Computed values

We ran DFT-PBEsol on V$_3$Mn$_3$Sn$_2$ (Pm, No. 6) (at a pressure of 2.5 GPa) and found that its total magnetic moment per atom is 0.4 μB/atom.
We ran DFT-PBE on YZrFe4 (F-43m) and found that its total magnetic moment per atom is 1.0 μB/atom.
When BaMnAsCl (Cm) is calculated with vdW-DF-C09, the total magnetic moment per atom is 0.0 μB/atom.
We ran RPBE on CoNiSi (Amm2, No. 38) (constrained to the PtNiSi lattice) and found that its total magnetic moment per atom is 0.3 μB/atom.
We ran DFT-PBE on α-Na$_2$IrO$_3$ (under uniaxial strain of +1.5% in the [100] direction) and found that its total magnetic moment per atom is 0.2 μB/atom.
When CsCl-type TiCu (starting from the CsCl-type structure) is calculated with DFT-PBEsol, the total magnetic moment per atom is 0.0 μB/atom.
We ran DFT-PBE on RuCo$_7$ (Amm2, No. 38) (under uniaxial strain of +1% in the [010] direction) and found that its total magnetic moment per atom is 1.4 μB/atom.
When CaCu$_3$Os$_4$O$_{12}$ (Im-3, No. 204) is calculated with DFT-PBE, the total magnetic moment per atom is 0.2 μB/atom.
When monoclinic Li$_2$MnS$_2$O$_8$ is calculated with DFT-r2SCAN, the total magnetic moment per atom is 0.0 μB/atom.
When CoNiAl2 (P2/m) (-0.75% biaxial strain in the (010) plane) is calculated with WC, the total magnetic moment per atom is 0.1 μB/atom.
We ran DFT-PBEsol on MnZn$_2$S$_3$ (I-4m2, No. 119) and found that its total magnetic moment per atom is 0.0 μB/atom.
When TiWCN (P3m1, No. 156) (under uniaxial strain of -3% in the [0001] direction) is calculated with DFT (LDA), the total magnetic moment per atom is 0.0 μB/atom.
We ran DFT-r2SCAN on Mn$_2$RhCoGe$_2$ (P-6m2, No. 187) and found that its total magnetic moment per atom is 1.3 μB/atom.
We ran DFT-r2SCAN on Mn2K2RbF7 (I4/mmm, tetragonal) (under biaxial strain of +1.5% in the (001) plane, other dimensions fixed) (remark: not the ground state) and found that its total magnetic moment per atom is 0.8 μB/atom.
We ran DFT-PBEsol on Na$_2$KVF$_6$ (Fm-3m, No. 225) and found that its total magnetic moment per atom is 0.2 μB/atom.
We ran DFT-PBEsol on V2TaNbO8 (C2/m) and found that its total magnetic moment per atom is 0.3 μB/atom.